Computed values

low quartz (silicon(IV) oxide), Hf-O pair ($\mathrm{Hf_{Si}}$–$\mathrm{O_{i}}$), charge -1, spin 1/2, about C1 symmetry, nucleus: O with 1 Si at 1.68 Å and 1 Hf at 2.05 Å, part of the defect, 2.05 Å from the atom with the most spin by HSE06 => l = 1 component of the spin population in the atom's PAW sphere 0.382 electrons